DFT results

Crystal, System, Method, Remark, d_Ta-H [Å], Length of the shortest tantalum–nitrogen bond [Å], d_max(Ta–N) [Å], Bond length between surface Ta and adsorbate S [Å]
"bare θ-TaN(0001), ending in Ta", "surface Ta atom (bonded to H and 3 N, and to S of the adsorbate; level with the adsorbate-free surface's top heavy atom) beside reacted EtSH (split into C2H5 (on Ta), S (on Ta) and H (on Ta)), adsorbed at a surface density of 1.12 × 10¹⁴ per cm²", r²SCAN+rVV10, "the surface is metastable, as it has a lower form; other products may be lower", 2.05, 2.24, 2.25, 2.42